- surface of amorphous HfO2, initially bare, with 7.5 HCl per nm² added, recoil ejection of H2O from the surface, non-covalently held H2O, kicked as one body along the outward surface normal, O depth 0.14 Å from the topmost atom, 1.19 nm² cell, 0 K: DFT-r2SCAN (remark: a learned potential made the glass) average intra-group O-H bond length before the kick 0.97 angstrom, O-H distance at its nearest contact with the surface (before the kick) 1.58 Å, initial net Bader charge of the group 0.03 e, Bader partial charge on the recoil oxygen atom before it is kicked -1.32 e